DFT results

- hydrogenated amorphous silicon carbonitride (SiCN:H) with 21% H (modelled as Si46N32C26H28), one CH4 molecule, at one cell's bottleneck, in a ring of 7 Si, 5 C and 2 N atoms, centred 1.33 Å from the nearest atom of the undisturbed glass, closest contact H to H 1.50 Å: r²SCAN+rVV10 (remark: the glass is a bond-switching model; bonds of the glass change; for the intact gas, which may also react with the glass) length of the diffusive jump over the energy barrier 5.3 Å, maximum net displacement of a glass atom in the jump over the barrier 0.3 Å, barrier height of that single hop above the higher of its two minima, at coarser numerical settings 1.03 eV, migration energy Em for that individual jump from its deeper side, computed with coarser settings 3.62 eV
- a-InZnO (In:Zn = 2:1), O atom (bonded to 4 In; 2.91 Å from the defect) at an O vacancy (charge +2; the missing O was bonded to 3 In and 1 Zn; nearest metals In at 2.1 Å, In at 2.2 Å, Zn at 2.3 Å, In at 2.7 Å and Zn at 3.2 Å): HSE06 on r²SCAN geometries (remark: such values missed their lab check; a learned potential made the glass; includes a lasting rearrangement of the glass; the sign means little, as η is near 1) C_Q(¹⁷O) -1.39 MHz
- reaction Ni(iPr-dad)2(g) + Si2H6(g) → NiSi2(s) + 4 CH3C(CH2)NH2(g) + 2 C2H4(g) + H2(g), iPr-dad: 1,4-diisopropyl-1,4-diazabutadiene: optB88-vdW//rev-vdW-DF2 (remark: this method missed its lab check, putting depositions too far uphill) ΔE_elec of reaction 0.85 eV, free energy change of the reaction at 200 °C, 1 bar of each gas -3.22 eV, free energy change of the reaction at 300 °C, 1 bar of each gas -4.06 eV, free energy change of the reaction at 400 °C, 1 bar of each gas -4.89 eV
- polar orthorhombic Hf0.5Zr0.5O2 with Ti substituting for 18.8% of the cations, 0 GPa, Hf13Zr13Ti6O64 quasirandom supercell, single configuration: r²SCAN+rVV10 (remark: not checked against measurements) calculated VBM–CBM gap (counting any defect levels) 3.15 eV
- an O vacancy in amorphous In-Ga oxide (In:Ga = 1:5), 180-atom sample no. 6: HSE06 (relaxed in HSE06) + transition-state theory with r²SCAN prefactors (remark: a learned potential made the glass; not checked against measurements; corrected for the glass's own relaxation) base-10 logarithm of the defect diffusivity in cm²/s at 100 °C in the +2 charge state -27.3, base-10 logarithm of the defect diffusivity in cm²/s at 200 °C in the +2 charge state -21.7, base-10 logarithm of the defect diffusivity in cm²/s at 300 °C in the +2 charge state -18.1, base-10 logarithm of the defect diffusivity in cm²/s at 400 °C in the +2 charge state -15.5
- the gas-phase reaction TiCp2Cl2 + H2 → TiCp2HCl + HCl: CCSD(T)//PBE0-D3(BJ) (remark: not checked against measurements) single-step enthalpy barrier at 298 K from separated reactants 136.8 kJ mol⁻¹
- the gas-phase dissociation InH2F → InHF + H: r²SCAN-D4//ωB97X-D3(BJ) (remark: not checked against measurements) bond dissociation energy D_0 2.79 eV
- clean tungsten (110) surface, ordered monolayer of the thiol C7H8S (R-SH → RS* + ½ H2, R = benzyl), molecular coverage 3.54 nm⁻², 1 per periodic cell: rev-vdW-DF2 (remark: this kind of calculation missed its lab check; such tilts were far too large) tail tilt angle θ from the surface normal 62 deg